DFT results

intermetallic Mg$_{3}$ZrCu$_{4}$(10$\bar{1}$0) slab [R$\bar{3}$m], 6.4-Å-thick slab | r²SCAN | density of states within about 0.2 eV of the Fermi level 0.503 states/eV per atom
CsKPt2O4 [Amm2], (010) surface, 12.7 Å film | GGA-PBEsol | density of states within about 0.2 eV of the Fermi level 0.531 states/eV per atom
intermetallic FeRhNi$_{2}$ [I4/mmm] | GGA-PBEsol | density of states within about 0.2 eV of the Fermi level 0.923 states/eV per atom | mean Fermi velocity 2.501 10⁵ m/s | spin polarisation near the Fermi level -38.61 % | shear modulus (Hill average) 102.7 GPa | Young's modulus (Hill average) 267.9 GPa | elastic constant C11 301.1 GPa
monoclinic NiTi | HSE12s | density of states within about 0.2 eV of the Fermi level 0.349 states/eV per atom | mean Fermi velocity 3.719 10⁵ m/s
intermetallic VRh$_{3}$ [Pm$\bar{3}$m] | r²SCAN | density of states within about 0.2 eV of the Fermi level 0.553 states/eV per atom | mean Fermi velocity 5.120 10⁵ m/s
intermetallic Zr$_{2}$MnRh, (110)-oriented slab, ~11 Å thick, outermost Mn replaced by Ni | EV93 | density of states within about 0.2 eV of the Fermi level 0.558 states/eV per atom
intermetallic Ti$_{2}$WAl(110) slab [P4/mmm], 11.4-Å-thick slab | rMS-RPBEl | density of states within about 0.2 eV of the Fermi level 0.885 states/eV per atom
U$_{2}$SbN$_{2}$ [P$\bar{3}$m1] | rev-vdW-DF2+SOC | density of states within about 0.2 eV of the Fermi level 1.770 states/eV per atom | largest spin moment on one atom 1.060 μB | largest orbital moment on one atom, in size 1.548 μB
intermetallic FeRhPdZn(110) slab [F$\bar{4}$3m], 8.4-Å-thick slab | LDA | density of states within about 0.2 eV of the Fermi level 0.743 states/eV per atom | largest spin moment on one atom 3.107 μB
Ag5Al4 [I4/mmm], (100) surface, 8.7 Å film | HSE | density of states within about 0.2 eV of the Fermi level 0.258 states/eV per atom
HfTiSi [Pnma], (010) surface, 9.1 Å film | LDA | density of states within about 0.2 eV of the Fermi level 1.012 states/eV per atom
hafnium nickel germanide Hf$_{2}$NiGe$_{2}$ [C2/m] | GAM | density of states within about 0.2 eV of the Fermi level 0.515 states/eV per atom
TaNbCSe$_{2}$ [P3m1], 2D slab, N = 2 layers | rev-vdW-DF2 (remark: doubtful) | density of states within about 0.2 eV of the Fermi level 0.227 states/eV per atom
Ni3In4 [C2/m], (110) surface, 11.6 Å film | r²SCAN+rVV10 | density of states within about 0.2 eV of the Fermi level 0.580 states/eV per atom
SrCu [R-3m], (11-20) surface, 4.3 Å film | optB88-vdW (remark: doubtful) | density of states within about 0.2 eV of the Fermi level 0.487 states/eV per atom
intermetallic Nb$_{2}$MoNi [P4/mmm] | r²SCAN+rVV10 | density of states within about 0.2 eV of the Fermi level 0.913 states/eV per atom | mean Fermi velocity 3.317 10⁵ m/s